First-principles data

Crystal; Symmetry; Case; Functional; Result
BaRu₂SiP; I4mm; -3% uniaxial strain along [001]; r2SCAN+SOC; "density of states N(E) averaged over approximately EF ± 0.2 eV 0.392 states/eV per atom; strain-induced change in total energy 3.309 meV per atom; σ (uniaxial, tension positive) -1.886 GPa"
Hf2NbMo3; R-3m; -; GW (G₀W₀@PBEsol); calculated energy gap 0.00 eV